First-principles data

| formula | space group | system | theory | remark | result | experiment |
|---|---|---|---|---|---|---|
| Sn4SO7 | R3 | +3% shear strain between [0001] and [1-100] | HSE06 hybrid DFT | - | computed band gap 1.47 eV | - |
| Sr4Au3Sn | Pmm2 | - | PET-OMat-S (machine-learned potential) | without LO-TO splitting | highest zone-center phonon 139 cm⁻¹ | - |
| MgCu2SiSSe3 | Cm | Cm order with 50% unlike pairs | HSE06 hybrid DFT | - | computed band gap 2.00 eV | - |
| WCl6 | R-3 | - | HSE06+D3 | - | computed smallest direct gap 2.868 eV | - |
| C4H5BrIN3 | P-1 | - | PET-MAD-S 1.6+D3(BJ) (machine-learned potential) | - | volume 13.8 Å³ per atom | - |
| CrTiNbN3 | P3m1 | +2.25% biaxial strain in the (10-10) plane | DFT (PBEsol) | - | magnetic moment 0.39 μB per atom | - |
| CsCl-type YSb | Pm-3m | - | PET-MAD-S 1.6 (machine-learned potential) | - | formation energy -0.97 eV per atom | YSb (NaCl type, Fm-3m): formation enthalpy -1.15 eV/atom |
| Sc3FeO6 | Cmc2_1 | - | GW (G₀W₀@r2SCAN) | not the ground state | median energy of the optical transitions 9.648 eV | - |
| hexagonal tricobalt nitride | - | +1.6% biaxial strain in the (10-10) plane, other dimensions held | r2SCAN meta-GGA | doubtful | energy relative to the unstrained cell 7.577 meV/atom; mean in-plane stress, positive in tension 7.670 GPa | - |
| TaNbW6 | Amm2 | - | PET-OMAD-S (machine-learned potential) | - | shear modulus (Hill average) 99.50 GPa; Young's modulus (Hill average) 264.9 GPa; highest zone-centre vibration of the computed cell 237.2 cm⁻¹; energy relative to the P4/mmm order 0.024 meV/atom; Poisson's ratio (Hill average) 0.331; longitudinal speed of sound in a polycrystal 4.712 km/s | - |
| Cd5SeTe4 | I-4 | +4.5% shear strain between [110] and [001] | r2SCAN meta-GGA | - | hole mass (harmonic mean over directions) 0.229 m_e; energy relative to the unstrained cell 4.402 meV/atom; shear stress 0.919 GPa | - |
| CoRu2 | Cmcm | on the lattice of CoNi2 | DFT (PBEsol) | - | bulk modulus 660 GPa | - |